AgMg₃Y₃Zn₂ (P6̄2m, No. 189); HSE06 hybrid DFT; density of states within about 0.2 eV of the Fermi level: 0.577 states/eV per atom
rutile germanium dioxide, Ni_{Ge} defect, substitution level 1/16; HSE06 hybrid DFT (remark: doubtful: it includes the strain energy of another functional's geometry); substitution energy: 3.47 eV